Computed values

compound	space group	case	method	remark	result
NiCoSi2(010) surface	Pmc2_1	5.8 Å thick film	DFT (PBEsol)	-	density of states within about 0.2 eV of the Fermi level 0.747 states/eV per atom
Cs2SnI6	Fm-3m	(111) surface, 6.7 Å film	PBE+D3	doubtful: it includes the strain energy of another functional's geometry	surface energy 0.16 J/m2
delta′-niobium nitride(11-20) surface	P6_3/mmc	5.9 Å thick film	DFT (PBEsol)	-	density of states within about 0.2 eV of the Fermi level 0.697 states/eV per atom
ordered Sn0.5Ge0.25Si0.25(11-20) surface	R3m	4.3 Å slab, dangling bonds saturated with H	HSEsol	-	electron affinity 2.99 eV
wurtzite indium nitride	-	indium-site zinc (Zn(In)), 1 out of 18	DFT (PBE)	-	substitution energy 1.34 eV
Sc2AlInO6	R3	-	DFT (PBE)	-	bulk modulus 176 GPa
MgZnTe2	P3m1	-	DFT (PBEsol)	-	lattice constant a 4.400 Å; lattice constant c 7.303 Å; density 4.677 g/cm³; mean distance to the nearest neighbour 2.672 Å; mean distance from Zn to its 4 nearest neighbours 2.664 Å
Cd2SnTe3(100) surface	I4/mmm	8.8 Å thick film	DFT (PBE)	-	surface energy 0.19 J/m2
MoW2NbS8	Pmm2	sulfur-site arsenic (As(S)) (next to 2 Mo and 1 W), 1 out of 32	r²SCAN+D3(BJ)	-	lattice constant a 3.220 Å; lattice constant b 12.20 Å; lattice constant c 5.582 Å; mean distance from the doped site to its 3 nearest neighbours 2.535 Å; change in volume per atom 0.163 %
Cu3RbS2	C2/m	-	PET-MAD-S 1.6 (machine-learned potential)	-	formation energy -0.60 eV/atom
wolframite-type indium tantalate(010) surface	-	5.8 Å thick film	r2SCAN meta-GGA	-	ionization energy 7.46 eV
MnPS3 (manganese phosphorus trisulfide)	C2/m	manganese-site cadmium (Cd(Mn)), 1 out of 6	rev-vdW-DF2	-	lattice constant a 6.036 Å; lattice constant b 10.47 Å; lattice constant c 6.736 Å; mean distance from the doped site to its 6 nearest neighbours 2.708 Å; change in volume per atom 1.958 %
GaAlN2	R3m	(11-20) surface, 4.7 Å film	rSCAN	-	electron affinity 4.00 eV
low cristobalite (silica)	-	(001) surface, 8.8 Å thick film	DFT (PBEsol)	-	mean distance to the nearest neighbour 1.592 Å; distance between the film's outermost nuclei 7.909 Å; shortest distance between two atoms 1.524 Å
ZnIn2Se4 (zinc indium selenide)	Aem2	-	PW91	-	formation energy -0.62 eV/atom
orthorhombic nickel germanide(100) surface	Pnma	10.6 Å thick film	r2SCAN meta-GGA	-	work function 4.72 eV
GaCaGe	P6_3/mmc	neutral missing germanium atom (v(Ge)), 36-atom host supercell, chemical potentials taken from the elemental phases	PBE+D3	doubtful: it includes the strain energy of another functional's geometry	formation energy 1.54 eV
Te5Se(100) surface	C2	11.7 Å thick film	HSE06@PBE	-	ionization energy 5.42 eV
Mg3CuCl8	P2/m	sheet, 2 layers	PBE+D3(BJ)	-	cleavage energy 0.22 J/m2
Bi2Ag4Ca	R-3m	-	DFT (PBE)	-	density of states within about 0.4 eV of the Fermi level 0.172 states/eV per atom
Co3V2Si4	P-3m1	Pd substituting for Co (next to 4 Si and 4 V), 16.7% Pd	DFT (PBEsol)	-	lattice constant a 3.784 Å; lattice constant c 9.704 Å; mean distance from the doped site to its 8 nearest neighbours 2.472 Å; change in volume per atom 3.300 %
cubic cadmium telluride(110) surface	-	11.7 Å thick film	MACE-MPA-0 (machine-learned potential)	-	surface energy 0.17 J/m2
Sn8AuPd(010) surface	C222	17.3 Å thick film	DFT (PBEsol)	-	work function 4.06 eV
ordered Si1.5Ge1.5N4	Pm	neutral missing silicon atom (v(Si)) (site 2 of 3), 28-atom simulation cell	DFT (PBE)	-	net spin moment of the cell 4.001 μB; largest spin moment on one atom 0.631 μB